* Si(001)-(2×1) slab with the remaining surface sites passivated by hydrogen, band of the Si-Cl stretch of Cl bonded to Si (one mode per cell) at the reacting site after the step SiH2Cl2(g) → SiH2Cl* + Cl* (at neighbouring atoms of two dimers in one row (bare Ge and bare Ge)), computational cell 2.4 nm² in area: rev-vdW-DF2 (remark: the product may have lower forms) average length of the stretching bonds 2.067 Å
* α-cristobalite SiO2(101) with 4.9 single silanols per nm², band of the O-H stretch of OH bonded to Si (2 modes per cell) at the reacting site before the step O-H* + Si(nPr)Cl3 → O-Si(nPr)Cl2* + HCl, 1.6 nm² cell: r2SCAN+rVV10 average length of the stretching bonds 0.964 Å, Cartesian interatomic force constant along the bond 48.9 eV/Å²